Calculated properties

HfV2TiSi4 (R3m) (on the lattice of HfTa2TiSi4) was studied in r2SCAN, where its mean nearest-neighbor separation equals 2.561 Å and its average distance from the V site to its 6 nearest neighbors equals 2.511 Å.
Within r²SCAN+D3(BJ), HgBr (Fm-3m) is found to have a mean nearest-neighbor separation of 3.061 Å, a lattice constant a of 6.121 Å and a min. NN distance for Hg of 3.061 Å.
Within PBEsol, rhombohedral Au₂CdMnCl₆ (R3, no. 146) (remark: doubtful) is found to have a mean nearest-neighbor separation of 2.471 Å and a cell length c of 18.28 Å.
Within LDA, monoclinic ordered ZrNiGe₁.₅Si₀.₅ (Pm, no. 6) (under +3.6% shear between [100] and [010]) is found to have a mean nearest-neighbor separation of 2.440 Å, a d_min(Si–first shell) of 2.300 Å and a longest Si–X distance (X = first-shell neighbor) of 2.798 Å.
AgInSeS (I212121) (on the lattice of AgGaSeS) was studied in r2SCAN, where its mean nearest-neighbor separation equals 2.437 Å and its average distance from the In site to its 4 nearest neighbors equals 2.466 Å.
orthorhombic ordered Nb₀.₅Ta₀.₅Si (Pmm2, no. 25) (uniaxial [001] strain of -3%, laterally clamped) was studied in PBEsol, where its mean nearest-neighbor separation equals 2.629 Å, its d_min(Ta–first shell) equals 2.628 Å and its longest Ta–X distance (X = first-shell neighbor) equals 3.237 Å.
Within PBEsol, orthorhombic Cu₆GeGa (Pmm2, no. 25) (using the Cu₆SnGa cell parameters) is found to have a mean nearest-neighbor separation of 2.610 Å and an average distance from the Ge site to its 12 nearest neighbors of 2.639 Å.
Within PBEsol, rutile FeF2 (P42/mnm) (on the lattice of MnF2) (remark: doubtful) is found to have a mean nearest-neighbor separation of 2.058 Å.
trigonal Li₂SnN₂ (P3̄m1, no. 164) (uniaxial [0001] strain of +1.5%, laterally clamped) was studied in PBEsol, where its mean nearest-neighbor separation equals 2.097 Å, its d_min(N–first shell) equals 2.058 Å and its longest N–X distance (X = first-shell neighbor) equals 2.253 Å.
AuGaSeTe (P-6m2) (on the lattice of InGaSeTe) was studied in PBE+D3(BJ), where its mean nearest-neighbor separation equals 2.571 Å and its average distance from the Au site to its 4 nearest neighbors equals 2.658 Å.
Within PBE, rhombohedral ordered LiZnP₀.₅As₀.₅ (R3m, no. 160) (+3.6% biaxial strain in (0001), no Poisson relaxation) is found to have a mean nearest-neighbor separation of 2.544 Å, a d_min(Zn–first shell) of 2.484 Å and a longest Zn–X distance (X = first-shell neighbor) of 3.018 Å.
monoclinic Cd₄AlVO₈ (P2/m, no. 10) (using the Zn₄AlVO₈ cell parameters) was studied in PBE, where its mean nearest-neighbor separation equals 1.887 Å and its average Cd-site bond length (first coordination sphere) equals 2.156 Å.
Within PBE, monoclinic Hf₄CoCu (C2/m, no. 12) (uniaxial [010] strain of +1.5%, laterally clamped) is found to have a mean nearest-neighbor separation of 2.796 Å, a d_min(Cu–first shell) of 2.825 Å and a longest Cu–X distance (X = first-shell neighbor) of 3.228 Å.
A 2D form of Sb₂Se₂Te (ε_biax = +1.5% in plane) was studied in r2SCAN, where its mean nearest-neighbor separation equals 2.894 Å, its thickness between the outermost atoms equals 7.039 Å, its d_min(Se–first shell) equals 2.826 Å and its longest Se–X distance (X = first-shell neighbor) equals 2.826 Å.
monoclinic PtCu₂NiSi₄ (Pm, no. 6) (using the PtPd₂NiSi₄ cell parameters) was studied in PBE, where its mean nearest-neighbor separation equals 2.393 Å and its average distance from the Cu site to its 10 nearest neighbors equals 2.639 Å.
Within PBEsol, monoclinic InSbOF₅ (C2/m, no. 12) (under +2.25% shear between [001] and [010]) is found to have a mean nearest-neighbor separation of 1.983 Å, a d_min(F–first shell) of 1.907 Å and a longest F–X distance (X = first-shell neighbor) of 2.209 Å.